Calculated properties

At the DFT-r2SCAN level, Ti$_{3}$C$_{2}$N (P$\bar{3}$m1, No. 164) (+2.4% axial strain along [1$\bar{1}$00] at fixed cross-section) (remark: without LO-TO splitting) shows a highest zone-center phonon frequency of 685 cm⁻¹.
At the DFT-HSE06 level, Ba$_{2}$MgF$_{6}$ (I4/mmm, No. 139) shows a calculated band gap of 9.0 eV.